DFT results

r2SCAN on HSE06 geometries gives Zn-site Co in wurtzite zinc oxide in P6_3mc, No. 186 (charge +1, spin 2, about Cs symmetry, nucleus: Zn with 4 O at 1.96 to 2.02 Å, 3.24 Å from the atom with the most spin) (remark: the isotropic part lacks core polarization) an isotropic ⁶⁷Zn hyperfine coupling a of 0.36 MHz and an axial ⁶⁷Zn hyperfine coupling b (A∥ = a + 2b) of 0.35 MHz.